Calculated properties

MgHg3O4 (P3m1, #156) by GGA-PBE → calculated band gap 0.0 eV
Al2InGaO6 (R3, #146), Al-site Mo (Mo_Al) (site 2 of 2), 1 of 8 replaced by GGA-PBEsol → total magnetization of the cell 2.996 μB, largest on-site spin moment 1.551 μB
Ga2SeS (P3m1, #156), two-dimensional (2D) nanosheet, 2-layer slab by optB88-vdW → VBM depth below vacuum 5.8 eV
PtNiGeSi (P4mm, #99) by PET-OMat-S (machine-learned potential) (remark: without LO-TO splitting) → highest-frequency Γ mode without LO–TO splitting 373 cm^-1
LiBeAs, (100) surface slab, roughly 9 angstroms thick, using the ordered phase's crystallographic axes, outermost lithium atoms replaced by silver by HSE06@PBE → electron affinity χ 3.8 eV
WMo3Te8 (Imm2), neutral Te vacancy (site 2 of 4), 24-atom cell, from the pure elements by SevenNet-0 (machine-learned potential) (remark: doubtful: it includes the strain energy of another functional's geometry) → energy of formation 2.3 eV
InGa3AlAs5 (Cm), neutral Ga interstitial, 30-atom cell, from the pure elements by r²SCAN (remark: doubtful: it includes the strain energy of another functional's geometry) → energy of formation 2.7 eV
CuGaPCl(11-20) surface (R3m, #160), thickness t = 7.7 Å by r²SCAN (remark: doubtful: it includes the strain energy of another functional's geometry) → γ_surf 0.5 J/m^2
SnGe2SeTe2(010) surface (Cm, #8), thickness t = 6.3 Å by PET-OMat-S (machine-learned potential) → γ_surf 0.3 J/m^2
hexagonal GeSb4Te7 (P-3m1, #164), Te-site Br (Br_Te) (site 3 of 4), 1 of 21 replaced by DFT-LDA → substitution energy -0.4 eV
TiAl2 (Cmmm) by AM05 (remark: doubtful: it includes the strain energy of another functional's geometry) → formation energy per atom -0.4 eV/atom
Ti3CoPd2Ge3 (Amm2, #38) by GGA-PBE → DOS within ~0.4 eV of E_F 0.738 states/eV per atom
InAlSb2 (P3m1, #156), Al-site Si (Si_Al), doped at 1 in 9, biaxially strained by -1.2% in the (0001) plane by GGA-PBE (remark: doubtful) → substitution energy 1.3 eV
Au(111) surface (Fm-3m, #225), thickness t = 7.1 Å by GGA-PBEsol → DOS within ~0.2 eV of E_F 0.319 states/eV per atom
Hf5Sb4 (P63/mcm, #193), Hf-site Zr (Zr_Hf) (14-fold site), 1 of 20 replaced by GGA-PBE → substitution energy -0.4 eV
YCl, two-dimensional (2D) nanosheet by GGA-PBEsol → work function Φ 4.7 eV